{"formula": "polar Pca2₁ Hf0.5Zr0.5O2 with cation-site Sc and anion-site F fractions of 6.25% and 3.12% respectively", "case": "no applied stress, one quasirandom Hf15Zr15Sc2O62F2 supercell, lowest-energy route found for polarity inversion of 32 f.u., path unconstrained", "xc": "DFT-r2SCAN", "remark": "not checked against measurements", "switching barrier [meV per formula unit]": 54.0}
{"formula": "amorphous InGaZnO4 of low density (4.75 g/cm³)", "case": "O atom (bonded to 1 In and 3 Zn; 3.88 Å from the defect) at an O vacancy (charge +2; the missing O was bonded to 2 In and 2 Zn; nearest metals Zn at 1.9 Å, Zn at 2.3 Å, In at 2.3 Å, In at 3.0 Å and Zn at 3.3 Å)", "xc": "DFT-r2SCAN", "remark": "such values missed their lab check; a learned potential made the glass; the structure isn't a minimum in HSE06; includes a lasting rearrangement of the glass", "quadrupole coupling C_Q of ¹⁷O [MHz]": 2.83, "field-gradient asymmetry η": 0.62}
{"formula": "amorphous SiO2 film surface with an areal OH density of 4.1/nm²", "case": "tricarbonyl(cycloheptatriene)molybdenum adsorbed on a full inhibitor layer of bis(dimethylamino)dimethylsilane (bound by SiMe2(NMe2)2 + H* → SiC4H12N* + C2H7N; 2.1 per nm²), less one molecule per cell,, 1.45 nm² periodic slab model", "xc": "r²SCAN+rVV10", "remark": "not checked against measurements; one patch of a glass that a learned potential made; the reference layer relaxed to a lower form; the slab has a lower form", "molecular adsorption energy (negative if bound) [eV]": -0.80}
{"formula": "alpha-Al2O3", "case": "missing Al atom, charge +1, spin 1, about C1 symmetry, nucleus: O with 3 Al at 1.87 to 1.93 Å, with the most spin, mean of 2 alike", "xc": "DFT-HSE06", "remark": "the state is in doubt", "isotropic ¹⁷O hyperfine coupling a [MHz]": -25.4, "axial ¹⁷O hyperfine coupling b (A∥ = a + 2b) [MHz]": -61.3, "quadrupole coupling eQVzz/h of ¹⁷O [MHz]": -13.2, "field-gradient asymmetry η": 0.22, "net spin on the atom (in its Voronoi cell) [electrons]": 0.786, "net s spin on the atom (in its PAW sphere) [electrons]": 0.012}
{"formula": "monoclinic HfO2", "sg": "P21/c", "case": "interstitial Ti, in its lowest form at each charge", "xc": "DFT-HSE06", "remark": "the supercell may bias an open shell's anisotropy; not checked against measurements", "lowest principal value of the elastic dipole (positive if it expands the crystal) (charge +3, Fermi level at the valence band top) [eV]": -1.5, "middle principal value of the elastic dipole (positive if it expands the crystal) (charge +3, Fermi level at the valence band top) [eV]": 15.2, "highest principal value of the elastic dipole (positive if it expands the crystal) (charge +3, Fermi level at the valence band top) [eV]": 25.4}
{"formula": "beta-Si3N4", "case": "complex formed by P replacing Si and C replacing N, charge +1, spin 1/2, on the N site with 3 Si at a mean 1.73 Å, about Cs symmetry, nucleus: Si with 3 N at 1.72 to 1.73 Å and 1 C at 1.84 Å, 1.84 Å from the atom with the most spin, mean of 2 alike", "xc": "r²SCAN on HSE06 geometries", "remark": "the isotropic part lacks core polarization", "isotropic ²⁹Si hyperfine coupling a [MHz]": 33.5, "axial ²⁹Si hyperfine coupling b (A∥ = a + 2b) [MHz]": 1.00}
{"formula": "short-circuited metal-insulator-metal stack (metal: Pt(111), insulator: wurtzite Al0.67Sc0.33N(0001))", "case": "8 cation planes thick, ordered alloy with zigzag chains of the rarer cation, fcc Pt strained to fit the film, abrupt single-domain model, with Si in place of all the outermost cations at its top interface, polarized away from the top interface", "xc": "RPBE on r²SCAN+rVV10 geometries", "remark": "not checked against measurements", "shift of the top interface's electron barrier from the stoichiometric interface's [eV]": -0.11}
{"formula": "the gas-phase dissociation C2H5Cl → CH2ClCH2 + H", "case": "parent molecule: chloroethane", "xc": "PBE0-D3(BJ)//ωB97X-D3(BJ)", "remark": "not checked against measurements", "bond dissociation energy at 0 K [eV]": 4.14}
{"formula": "CaNi2Ge2", "sg": "I4/mmm", "xc": "PBEsol + Boltzmann transport", "remark": "the same calculation in r2SCAN missed its lab check", "electron mean free path at 295 K, as ρλ over the phonon-limited resistivity (along a) [nm]": 4.83, "electron mean free path at 295 K, as ρλ over the phonon-limited resistivity (along c) [nm]": 7.31, "current-weighted electron mean free path at 295 K (along a) [nm]": 5.47, "current-weighted electron mean free path at 295 K (along c) [nm]": 7.73}
{"formula": "model of the native oxide film on cobalt, wurtzite CoO(0001) with bridging OH at a surface density of 5.7 nm⁻²", "case": "HfCl4 adsorbed on a full inhibitor layer of butanethiol (bound by BuSH + OH* → C4H9S* + H2O; 5.7 per nm²), 1.40 nm² periodic slab model", "xc": "HSE06-D3(BJ)//r²SCAN+rVV10", "remark": "not checked against measurements", "molecular adsorption energy (negative if bound) [eV]": -0.37}
{"formula": "gas-phase dissociative ionization e⁻ + TeH(NEtMe) → TeH + NEtMe⁺ (rearranged) + 2 e⁻", "xc": "r²SCAN-D4//ωB97X-D3(BJ)", "remark": "not checked against measurements", "thermochemical threshold energy at 0 K [eV]": 6.79}
{"formula": "reaction Mo((CH3)3CN)(N(CH3)2)2* → Mo((CH3)3CN)(N(CH3)2)* + N(CH3)2* on Mo(111)", "xc": "harmonic transition-state theory on r²SCAN+rVV10//rev-vdW-DF2", "remark": "the same calculation in rev-vdW-DF2 missed its lab check on barriers", "log10 of the forward rate constant in s⁻¹ (200 °C)": 12.3, "log10 of the forward rate constant in s⁻¹ (300 °C)": 12.3, "log10 of the forward rate constant in s⁻¹ (400 °C)": 12.4, "log10 of the backward rate constant in s⁻¹ (300 °C, per site at unit coverages)": 3.6}
{"formula": "Si52N56H16 supercell representing Si-rich amorphous SiN:H with 13 at% H", "case": "reaction Si-N + H2 → Si-H + H-N of one molecule with one Si-N bond, single reaction site picked for a low TS: breaking bond 1.85 Å, first shell of attacked Si 4 N, first shell of leaving N 3 Si, angles to the bond at leaving atom 110° and 131°", "xc": "r²SCAN+rVV10", "remark": "not checked against measurements; the glass is a bond-switching model", "energy of the molecule beside the bond before it reacts (relative to the free gas and the empty glass) [eV]": -0.11}
{"formula": "YAu2", "sg": "I4/mmm", "case": "geometry optimized at the r²SCAN level", "xc": "r²SCAN + SOC + Boltzmann transport with a constant mean free path", "remark": "the same calculation in r2SCAN missed its lab check; the mean Hall coefficient's sign depends on the scattering that is assumed", "ordinary weak-field Hall coefficient at 295 K (negative if electron-like) (field along a) [×10⁻¹⁰ m³/C]": -1.39, "ordinary weak-field Hall coefficient at 295 K (negative if electron-like) (field along c) [×10⁻¹⁰ m³/C]": 3.07, "ordinary weak-field Hall coefficient at 295 K (negative if electron-like) (averaged over directions) [×10⁻¹⁰ m³/C]": 0.098}
{"formula": "CH2CHCH2* + O* → CH2CCH2* + OH* step on the (111) surface of Ir", "xc": "rev-vdW-DF2", "remark": "not checked against measurements", "reaction energy (each species adsorbed separately) [eV]": 0.21}
{"formula": "wurtzite GaN:Mg (6.25% of cation sites) with compensating N vacancies (2.08% of N sites)", "case": "fully relaxed, single Ga45Mg3N47 SQS", "xc": "DFT-r2SCAN", "remark": "not checked against measurements", "longitudinal sound speed along c at open circuit [km/s]": 7.98}
{"formula": "cyclo[CH2CH2CH2CH2CH2CH2] adsorbed on Si-terminated C54-TiSi2(111)", "xc": "detailed balance with unit sticking on optB88-vdW//rev-vdW-DF2", "remark": "the same calculation in rev-vdW-DF2 missed its lab check on binding energies", "log10 of the desorption rate constant in s⁻¹ (200 °C)": 9.9, "log10 of the desorption rate constant in s⁻¹ (300 °C)": 10.7, "log10 of the desorption rate constant in s⁻¹ (400 °C)": 11.3}
{"formula": "aqueous cleavage of the P-O bond of [PH(O)(OH)-OPH(O)2]⁻ by water", "case": "direct reaction in pure water with 3 more waters included explicitly, no intermediate adduct", "xc": "DLPNO-CCSD(T)/CBS//B3LYP-D4 plus ωB97M-V/SMD solvation", "remark": "this method missed its lab check", "Gibbs energy barrier at 25 °C (largest rise from the reactants or any minimum reached first) [kJ/mol]": 100.1, "log10 of the Eyring rate per bond in s⁻¹ (25 °C, in pure water)": -4.7}
{"formula": "clean ruthenium (0001) surface", "case": "reaction Ti(NMe2)4 → Ti(NMe2)3* + NMe2* (Ti(NMe2)4 = tetrakis(dimethylamido)titanium) at a full inhibitor layer of acetic acid (bound by AcOH → C2H3O2* + ½ H2; 7.6 per nm²), less one molecule per cell,, 1.57 nm² supercell, gas pressure 10 Pa", "xc": "transition-state theory on optB88-vdW//r²SCAN+rVV10", "remark": "not checked against measurements; a surface atom is drawn up, over an unknown barrier; from a constrained structure, not a true saddle; with estimated vibrations", "log10 of the rate constant of the reaction from the adsorbed state in s⁻¹ (250 °C)": -48.7}
{"formula": "Pca21-phase ZrO2 doped with 12.5% Al and 6.25% Ge (cation-site basis) and containing 3.12% compensating O vacancies (O-site basis)", "case": "cell and ions relaxed to zero stress, single Zr26Al4Ge2O62 SQS cell, single-domain state, 1 along the long axis, 3 along P measured from the fluorite phase", "xc": "DFT-r2SCAN", "remark": "not checked against measurements; the polar phase is strongly distorted", "elastic constant C44 [GPa]": 58, "elastic constant C55 [GPa]": 18, "elastic constant C66 [GPa]": 74}
{"formula": "OsAl", "sg": "Pm-3m", "case": "diffusion of interstitial C, rate-limiting transition state for 3D diffusion, C with 2 Os and 2 Al neighbors", "xc": "DFT-r2SCAN", "shortest C-Os distance [Å]": 1.84, "shortest C-Al distance [Å]": 2.03, "distance of C from the nearest ideal Os site [Å]": 1.60, "length of C's hop [Å]": 1.50}
{"formula": "bare W(110)", "case": "reaction MoF6 → MoF5* + F* at a full inhibitor layer of 3-hexyne (bound by hexyne → C6H9* + ½ H2; 3.4 per nm²), less one molecule per cell,, 1.48 nm² cell, gas at 10 Pa", "xc": "transition-state theory on r²SCAN+rVV10", "remark": "not checked against measurements; an unconfirmed saddle; with estimated vibrations", "log10 of the prefactor of the reaction from the adsorbed state in s⁻¹ (400 °C)": 13.2, "log10 of the rate constant of the reaction from the adsorbed state in s⁻¹ (400 °C)": 11.8}
{"formula": "cristobalite-like GeSe2", "sg": "I-42d", "case": "Gd replacing Ge", "xc": "r²SCAN+rVV10", "unpaired electrons outside 4f shells (charge +1)": 0.0, "unpaired electrons outside 4f shells (charge 0)": 1, "unpaired electrons outside 4f shells (charge -1)": 0.0}
{"formula": "Si", "sg": "Fd-3m", "case": "Ge substituting for Si at an intrinsic stacking fault (ISF) on (111), defect charge 0, its bulk site taken as zero", "xc": "HSE06 on r²SCAN geometries (VASP)", "remark": "not checked against measurements", "site energy (0.4 Å from the fault's middle, in hexagonal stacking) [eV]": -0.010, "site energy (2.8 Å from the fault's middle, in hexagonal stacking) [eV]": -0.012}
{"formula": "Ga2O3 in the amorphous state", "case": "O atom (bonded to 3 Ga at 1.86 to 1.93 Å), defect-free, melt-quenched sample 2", "xc": "LAK on r²SCAN geometries", "remark": "such values missed their lab check; a learned potential made the glass", "quadrupole coupling C_Q of ¹⁷O [MHz]": 5.56}
{"formula": "Si(111)–SiO2 interface", "case": "O atom (bonded to 2 Si at 1.63 to 1.66 Å with an angle of 140°; 3.9 Å from the defect's centre; 0.8 Å into the amorphous SiO2 from the interface) at a Si dangling bond (backed by three Si, a centre of the Pb family) (charge 0; spin moment 1 μB; 0.9 Å into the Si from the interface) in a stack", "xc": "PBEsol ΔSCF on HSE06 geometries", "remark": "atoms' shifts narrowly missed their lab check; one small model of the interface; the mean of any spin-split line", "core-level O 1s binding-energy shift (relative to the mean line inside the amorphous SiO2 without the defect) [eV]": -1.07}
{"formula": "LiPt7", "sg": "Fm-3m", "case": "J ∥ [10-1] on (111), single crystal, Fuchs-Sondheimer-type diffuse surfaces with p = 0", "xc": "r²SCAN + a Boltzmann size-effect model", "remark": "not checked against measurements; its bulk resistivity comes from a calculation that missed its lab check", "square-wire resistivity at 295 K (5 nm wide) [μΩ cm]": 19.4, "square-wire resistivity at 295 K (10 nm wide) [μΩ cm]": 15.5, "square-wire resistivity at 295 K (20 nm wide) [μΩ cm]": 13.3}
{"formula": "amorphous oxide of Ga and Zn in the atomic ratio 1:5", "case": "Zn atom (bonded to 4 O; 3.70 Å from the defect) at an O vacancy holding two H (charge +2; as one H on metal and a hydroxyl; the missing O was bonded to 2 Ga and 1 Zn; nearest metals Ga at 1.4 Å, Zn at 1.9 Å, Ga at 2.3 Å, Zn at 3.6 Å and Zn at 3.6 Å)", "xc": "LAK on r²SCAN geometries", "remark": "such values missed their lab check; a learned potential made the glass; includes a lasting rearrangement of the glass", "quadrupole coupling C_Q of ⁶⁷Zn [MHz]": 28.5}
{"formula": "amorphous multicomponent oxide with In, Ga and Zn cations in a mole ratio of 3:1:1", "case": "Zn atom (bonded to 3 O at 1.90 to 1.95 Å), defect-free, melt-quenched sample 1", "xc": "HSE06 on r²SCAN geometries", "remark": "such values missed their lab check; a learned potential made the glass", "quadrupole coupling C_Q of ⁶⁷Zn [MHz]": 45.7}
{"formula": "gaseous SeCl(SMe)", "xc": "PBE0-D3(BJ)", "Se-Cl distance (centre to ligand) [Å]": 2.195, "Se-S distance (centre to ligand) [Å]": 2.130, "intrinsic atomic orbital charge on the central Se [e]": 0.22, "Bader charge on the central Se [e]": 0.41}
{"formula": "SiIN(CH3)2 on Si-terminated NbSi2(10-12)", "xc": "optB88-vdW//rev-vdW-DF2", "remark": "the same calculation in rev-vdW-DF2 missed its lab check", "formation energy (against CH4(g), NH3(g), SiH4(g), HI(g) and H2(g)) [eV]": -0.79}
{"formula": "CdF2(111)", "case": "reaction Cd* + 2 F* + SiCl4(g) → Cd vacancy + CdFCl(g) + SiFCl3(g) at a top Cd atom (originally bonded to 7 F), 1.50 nm² cell", "xc": "rev-vdW-DF2//r²SCAN+rVV10", "remark": "r2SCAN+rVV10 missed its lab check on which materials etch", "overall reaction energy per atom removed [eV]": 2.51}